Simulation summary

TaW2Mo4 (I4mm), (110) surface, 11.1 Å thin film | r2SCAN+D3(BJ) | electron work function: 4.6 eV
Hf3Pt2NiAl3 (P-62m), (10-10) surface, 6.1 Å film | DFT-r2SCAN | electron work function: 4.1 eV
Ni5GeAs2 (Immm), (001) surface, 11.2 Å thin film | DFT-r2SCAN | electron work function: 5.1 eV
RuNi2Cu2 (R-3m), (0001) surface, 10.2 Å film | DFT (LDA) | electron work function: 4.9 eV
RhAl3 (P63/mmc), (0001) surface, 11.6 Å film | DFT-r2SCAN | electron work function: 4.0 eV
AuAl8 (I4/mmm), (001) surface, 6.0 Å thin film | DFT-HSE06 | electron work function: 4.6 eV
IrPtSi (F-43m), (110) surface, 6.0 Å thin film | DFT-PBEsol | electron work function: 5.3 eV
MgHf2Ir3 (P4/mmm), (110) surface, 8.9 Å thin film | r2SCAN+rVV10 | electron work function: 4.5 eV
YbCu2Si2, (100) film, about 8 Å thick, with Pt for the outermost Cu | SOGGA | electron work function: 4.3 eV
Sc2HfIr2 (P-3m1), (11-20) surface, 6.7 Å thin film | DFT-HSE06 | electron work function: 3.8 eV
La6AgIn5, (010) slab, ~8 Å slab cut parallel to {110} of the cubic parent structure, with Sn occupying the outermost In sites | DFT-HSE06 | electron work function: 3.5 eV
MnCoO4 (Imma), (110) surface, 6.0 Å thin film | DFT-PBEsol (remark: doubtful) | electron work function: 6.0 eV